With r2SCAN+U, we obtain for CsCr3O8 (space group P-3m1) a largest atomic moment of 2.28 μB, a magnetisation of 0.00 T and a lead of parallel spins over the best other order of -11 meV per magnetic atom.
With r2SCAN+rVV10, we obtain for KBeVO₄ (space group P-3m1, no. 164) a volume of 13.8 Å³/atom.
Calculations on KOH·2H₂O (space group P4mm, no. 99) with r2SCAN+rVV10, at 0 K, by one route yield a spontaneous polarisation of 22.4 μC/cm².
Calculations on ZrNi₂Al₃ (space group P6/mmm, no. 191) with DFT-r2SCAN yield a shear modulus of 99 GPa and a Young's modulus of 244 GPa.
With r2SCAN+U, we obtain for La2MnVO6 (space group P21/c) a density of 6.36 g/cm³.
With DFT-r2SCAN, we obtain for KCrSnS₄ (space group Pm, no. 6) a formation energy of -1.00 eV/atom.
Calculations on Cs2AgAuCl6 (space group I4/mmm) with r2SCAN+rVV10 yield a calculated band gap of 0.48 eV.
With DFT-r2SCAN, we obtain for ZnSnF₆ (space group R-3, no. 148) a density of 4.66 g/cm³, an energy above competing phases of -78 meV/atom and a cohesive energy of 3.94 eV/atom.
With phonons alone in PBEsol, with the spins held in order, at 300 K, we obtain for Co3Al2Si (space group P-3m1) a phonon-limited resistivity at 300 K of 5.26 μΩ cm and a phonon-limited mean free path of electrons at 300 K of 76.9 nm.
Calculations on Sc₂Mg₂Ru (space group I4/mmm, no. 139) with DFT-r2SCAN yield a formation energy of -0.35 eV/atom.
Calculations on Mo₂P₂O₇ (space group C2/m, no. 12) with r2SCAN+U yield a density of 4.04 g/cm³ and an energy above competing phases of 155 meV/atom.
With DFT-HSE06, we obtain for ZnTiN₂ (space group P3m1, no. 156) a calculated least direct gap of 2.54 eV, a density of 5.56 g/cm³ and an energy above competing phases of 49 meV/atom.